DFT results

Q: What does a hydrogen-like model (on r2SCAN+rVV10's band mass) give for a hydrogen interstitial in SnCdSb₂ (space group No. 122) (remark: a hydrogen-like estimate)?
A: The min(ET − EV, EC − ET) for the deepest defect level is 0.00 eV and the donor depth below Ec is 0.00 eV.

Task: estimate the r2SCAN, against HSE06's band edges result for a cobalt interstitial in ordered In₀.₅Al₀.₅N (space group No. 26).
Answer: min(ET − EV, EC − ET) for the deepest defect level 1.06 eV

Q: What does r2SCAN+rVV10, against HSE06's band edges give for a niobium-on-silver substitution in HgAg₂SiTe₄ (space group No. 121)?
A: The min(ET − EV, EC − ET) for the deepest defect level is 0.05 eV.

Task: estimate the r2SCAN, against HSE06's band edges result for an aluminum interstitial in clinoenstatite (MgSiO₃) (space group No. 14).
Answer: min(ET − EV, EC − ET) for the deepest defect level 2.16 eV